clean Cu(111), reaction Ru(tmm)(CO)3 → Ru(tmm)(CO)2* + CO* (Ru(tmm)(CO)3 = tricarbonyl(trimethylenemethane)ruthenium) at a full inhibitor layer of ethanethiol (bound by EtSH → C2H5S* + ½ H2; 6.1 per nm²), less one molecule per cell,, surface cell area 1.48 nm², p = 10 Pa by transition-state theory on r²SCAN+rVV10 (remark: not checked against measurements; a surface atom is drawn up, over an unknown barrier; from a constrained structure, not a true saddle; with estimated vibrations) => log10(A / s⁻¹) for the reaction from the adsorbed state at 250 °C 13.0, log10 of the rate constant from the adsorbed state in s⁻¹ at 250 °C 0.2
bare Ru(0001), reaction Hf(NMe2)4 → Hf(NMe2)3* + NMe2* (Hf(NMe2)4 = tetrakis(dimethylamido)hafnium) at a full inhibitor layer of N,N-dimethylaniline (bound by PhNMe2 → C8H10N* + ½ H2; 1.9 per nm²), 1.57 nm² cell, gas at 10 Pa by transition-state theory on r²SCAN+rVV10 (remark: not checked against measurements; from a constrained structure, not a true saddle; the inhibitors move aside, over an unknown barrier; with estimated vibrations) => log10(A / s⁻¹) for the reaction from the adsorbed state at 250 °C 8.6, log10 of the rate constant from the adsorbed state in s⁻¹ at 250 °C -9.8
a-HfO2 with a surface OH coverage of 6.7 per nm², reaction O-H* + MoO2Cl2 → O-MoO2Cl* + HCl at a full inhibitor layer of butylphosphonic acid (bound by BuPO3H2 + OH* → PC4H10O3* + H2O; 3.3 per nm²), surface cell area 1.19 nm², p = 10 Pa by transition-state theory on r²SCAN+rVV10 (remark: not checked against measurements; one patch of a glass that a learned potential made; with estimated vibrations) => log10(A / s⁻¹) for the reaction from the adsorbed state at 400 °C 13.2, log10 of the rate constant from the adsorbed state in s⁻¹ at 400 °C 6.6
β-Si3N4(0001) with 6.0 OH and 6.0 NH per nm², reaction O-[C3H9Si]* + MoCl5 → O-MoCl4* + [C3H9Si]Cl at a full inhibitor layer of (dimethylamino)trimethylsilane (bound by SiMe3(NMe2) + H* → SiC3H9* + C2H7N; 2.0 per nm²), less one molecule per cell,, 1.50 nm² cell, gas at 10 Pa by transition-state theory on r²SCAN+rVV10 (remark: not checked against measurements; an unconfirmed saddle; the slab has a lower form; with estimated vibrations) => log10(A / s⁻¹) for the reaction from the adsorbed state at 400 °C 13.2, log10 of the rate constant from the adsorbed state in s⁻¹ at 400 °C -11.5
clean W(110), reaction [C8H20NSi]* + Hf(NMe2)4 → NMe2* + [C8H20NSi]Hf(NMe2)3* (Hf(NMe2)4 = tetrakis(dimethylamido)hafnium) at a full inhibitor layer of butyl(dimethylamino)dimethylsilane (bound by SiMe2(nBu)(NMe2) → SiC8H20N* + ½ H2; 2.0 per nm²), less one molecule per cell,, surface cell area 1.48 nm², p = 10 Pa by transition-state theory on r²SCAN+rVV10 (remark: not checked against measurements; an unconfirmed saddle; with estimated vibrations) => log10(A / s⁻¹) for the reaction from the adsorbed state at 250 °C 8.5, log10 of the rate constant from the adsorbed state in s⁻¹ at 250 °C -9.7
a-Al2O3 with a surface OH coverage of 7.2 per nm², reaction O-H* + Mo(MeCp)(CO)2(NO) → O-Mo(CO)2(NO)* + MeCpH (Mo(MeCp)(CO)2(NO) = dicarbonyl(methylcyclopentadienyl)(nitrosyl)molybdenum) at a full inhibitor layer of acetic acid (bound by AcOH + OH* → C2H3O2* + H2O; 5.4 per nm²), surface cell area 1.11 nm², p = 10 Pa by transition-state theory on r²SCAN+rVV10 (remark: not checked against measurements; one patch of a glass that a learned potential made; the reference layer relaxed to a lower form; the slab has a lower form; with estimated vibrations) => log10(A / s⁻¹) for the reaction from the adsorbed state at 250 °C 11.7, log10 of the rate constant from the adsorbed state in s⁻¹ at 250 °C -16.1
clean Mo(110), reaction [C4H7O]* + Ru(tmm)(CO)3 → [C4H7O]Ru(tmm)(CO)2* + CO (Ru(tmm)(CO)3 = tricarbonyl(trimethylenemethane)ruthenium) at a full inhibitor layer of butanal (bound by butanal → C4H7O* + ½ H2; 5.9 per nm²), less one molecule per cell,, surface cell area 1.54 nm², p = 10 Pa by transition-state theory on r²SCAN+rVV10 (remark: not checked against measurements; from a constrained structure, not a true saddle; with estimated vibrations) => log10(A / s⁻¹) for the reaction from the adsorbed state at 250 °C 10.6, log10 of the rate constant from the adsorbed state in s⁻¹ at 250 °C -16.3
methyl-functionalized amorphous SiO2 (model of SiOCH) with 2.8 Si-CH3/nm² and 1.4 OH/nm², reaction Ru(tmm)(CO)3 → Ru(tmm)(CO)2* + CO (Ru(tmm)(CO)3 = tricarbonyl(trimethylenemethane)ruthenium) at a full inhibitor layer of pivalic acid (bound by tBuCOOH + OH* → C5H9O2* + H2O; 0.7 per nm²), surface cell area 1.45 nm², p = 10 Pa by transition-state theory on r²SCAN+rVV10 (remark: not checked against measurements; a spectator ligand has slipped on or left its metal; from a constrained structure, not a true saddle; one patch of a glass that a learned potential made; the constraint may raise the top; the slab may have a lower form; the true top may be higher; with estimated vibrations) => log10(A / s⁻¹) for the reaction from the adsorbed state at 250 °C 13.1, log10 of the rate constant from the adsorbed state in s⁻¹ at 250 °C -9.4
a-TiO2 with a surface OH coverage of 4.1 per nm², reaction MoCl5 → MoCl4* + Cl* at a full inhibitor layer of 3-hexyne (bound by hexyne + H* → C6H11*; 2.7 per nm²), less one molecule per cell,, surface cell area 1.46 nm², p = 10 Pa by transition-state theory on r²SCAN+rVV10 (remark: not checked against measurements; an unconfirmed saddle; one patch of a glass that a learned potential made; with estimated vibrations) => log10(A / s⁻¹) for the reaction from the adsorbed state at 400 °C 11.7, log10 of the rate constant from the adsorbed state in s⁻¹ at 400 °C 7.9
hydroxylated m-ZrO2(-111), bridging OH coverage 4.5 nm⁻², reaction [C5H13O2Si]* + HfCl4 → Cl* + [C5H13O2Si]HfCl3* at a full inhibitor layer of trimethoxy(propyl)silane (bound by Si(nPr)(OMe)3 + H* → SiC5H13O2* + CH4O; 2.3 per nm²), less one molecule per cell,, surface cell area 1.33 nm², p = 10 Pa by transition-state theory on r²SCAN+rVV10 (remark: not checked against measurements; with estimated vibrations) => log10(A / s⁻¹) for the reaction from the adsorbed state at 250 °C 13.1, log10 of the rate constant from the adsorbed state in s⁻¹ at 250 °C -18.4
clean Pt(111), reaction HfCl4 → HfCl3* + Cl* at a full inhibitor layer of acetic acid (bound by AcOH → C2H3O2* + ½ H2; 7.2 per nm²), surface cell area 1.67 nm², p = 10 Pa by transition-state theory on r²SCAN+rVV10 (remark: not checked against measurements; a higher saddle may lie on the way; from a constrained structure, not a true saddle; includes a rearrangement of the surface; the inhibitors move aside, over an unknown barrier; the top may be a constrained point on the way into the layer; with estimated vibrations) => log10(A / s⁻¹) for the reaction from the adsorbed state at 250 °C 12.1, log10 of the rate constant from the adsorbed state in s⁻¹ at 250 °C 8.0
bare TiN(100), reaction [C6H6N]* + Ru(EtCp)2 → EtCp* + [C6H6N]Ru(EtCp) (Ru(EtCp)2 = bis(ethylcyclopentadienyl)ruthenium) at a full inhibitor layer of aniline (bound by aniline → C6H6N* + ½ H2; 4.5 per nm²), 1.78 nm² cell, gas at 10 Pa by transition-state theory on r²SCAN+rVV10 (remark: not checked against measurements; from a constrained structure, not a true saddle; with estimated vibrations) => log10(A / s⁻¹) for the reaction from the adsorbed state at 250 °C 13.5, log10 of the rate constant from the adsorbed state in s⁻¹ at 250 °C -51.2
a-WO3 with 4.1 OH/nm² (W native oxide model), reaction [C2H3O2]* + Hf(NMe2)4 → NMe2* + [C2H3O2]Hf(NMe2)3 (Hf(NMe2)4 = tetrakis(dimethylamido)hafnium) at a full inhibitor layer of acetic acid (bound by AcOH + OH* → C2H3O2* + H2O; 3.4 per nm²), less one molecule per cell,, surface cell area 1.46 nm², p = 10 Pa by transition-state theory on r²SCAN+rVV10 (remark: not checked against measurements; from a constrained structure, not a true saddle; may be too low, as electrons probably enter the slab's coarsely sampled conduction band; one patch of a glass that a learned potential made; with estimated vibrations) => log10(A / s⁻¹) for the reaction from the adsorbed state at 250 °C 13.1, log10 of the rate constant from the adsorbed state in s⁻¹ at 250 °C -2.7
H-terminated 4H-SiC(0001) (one H per surface Si atom), reaction Si-H* + HfCl4 → Si-HfCl3* + HCl, surface cell area 0.98 nm², p = 10 Pa by transition-state theory on r²SCAN+rVV10 (remark: this method missed its lab check on sticking probabilities; on the hexagonally stacked one of this polytype's two terraces; with estimated vibrations) => log10(A / s⁻¹) for the reaction from the adsorbed state at 250 °C 11.8, log10 of the rate constant from the adsorbed state in s⁻¹ at 250 °C -15.2